compound; symmetry; functional; result
K3GdI6; C2; r2SCAN+rVV10; "density 3.69 g/cm^3; decomposition energy (negative if stable) 38 meV atom⁻¹; cohesive energy (E_coh) 3.20 eV atom⁻¹"
Co2NiGe3; Cmmm; r²SCAN; "density 8.04 g/cm^3; decomposition energy (negative if stable) 55 meV atom⁻¹; cohesive energy (E_coh) 4.39 eV atom⁻¹; electronic density of states at the Fermi level N(E_F) 0.49 per eV per atom"
Mg2Al7; P-31m; r²SCAN; "density 2.54 g/cm^3; decomposition energy (negative if stable) 38 meV atom⁻¹; cohesive energy (E_coh) 3.14 eV atom⁻¹; electronic density of states at the Fermi level N(E_F) 0.38 per eV per atom"
ZrSnSeS2; Pnma; r2SCAN+rVV10; "density 4.68 g/cm^3; decomposition energy (negative if stable) 20 meV atom⁻¹; cohesive energy (E_coh) 4.89 eV atom⁻¹"
Mg3CdO4; Cmmm; r²SCAN; "density 5.00 g/cm^3; decomposition energy (negative if stable) 77 meV atom⁻¹; cohesive energy (E_coh) 4.66 eV atom⁻¹"
IrPt; C2/m; r²SCAN; "density 21.82 g/cm^3; decomposition energy (negative if stable) 19 meV atom⁻¹; cohesive energy (E_coh) 6.36 eV atom⁻¹; electronic density of states at the Fermi level N(E_F) 1.05 per eV per atom"
Y3SiTe2; C2/m; r²SCAN; "density 5.41 g/cm^3; decomposition energy (negative if stable) -21 meV atom⁻¹; cohesive energy (E_coh) 5.04 eV atom⁻¹; electronic density of states at the Fermi level N(E_F) 0.35 per eV per atom"
LaGaTeO6; P-31c; r²SCAN; "density 5.96 g/cm^3; decomposition energy (negative if stable) -32 meV atom⁻¹; cohesive energy (E_coh) 5.14 eV atom⁻¹"
CuAsTe; Pnma; r2SCAN+rVV10; "density 6.06 g/cm^3; decomposition energy (negative if stable) -1 meV atom⁻¹; cohesive energy (E_coh) 3.28 eV atom⁻¹; electronic density of states at the Fermi level N(E_F) 0.19 per eV per atom"
PbNiO3; R3c; r2SCAN+U; "density 8.81 g/cm^3; decomposition energy (negative if stable) -19 meV atom⁻¹"
K2Sr8Te9; R-3m; vdW-DF-cx; "density 4.60 g/cm^3; decomposition energy (negative if stable) 46 meV atom⁻¹"
Cu2Cd2Zn5GeS10; C2; r2SCAN+rVV10; "density 4.46 g/cm^3; decomposition energy (negative if stable) 11 meV atom⁻¹; cohesive energy (E_coh) 3.47 eV atom⁻¹"
Hf3Os2AgBi; P4/nmm; r²SCAN; "density 14.46 g/cm^3; decomposition energy (negative if stable) 59 meV atom⁻¹; cohesive energy (E_coh) 6.26 eV atom⁻¹; electronic density of states at the Fermi level N(E_F) 0.57 per eV per atom"
Pt6Al3Ge2Si; P2_1; r²SCAN; "density 12.54 g/cm^3; decomposition energy (negative if stable) 21 meV atom⁻¹; cohesive energy (E_coh) 5.59 eV atom⁻¹; electronic density of states at the Fermi level N(E_F) 0.21 per eV per atom"
Ba2IrO5; Pnma; r²SCAN; "density 7.53 g/cm^3; decomposition energy (negative if stable) -19 meV atom⁻¹; cohesive energy (E_coh) 5.24 eV atom⁻¹"
MgSi2B12; Cmc2_1; r²SCAN; "density 2.47 g/cm^3; decomposition energy (negative if stable) 24 meV atom⁻¹; cohesive energy (E_coh) 5.80 eV atom⁻¹"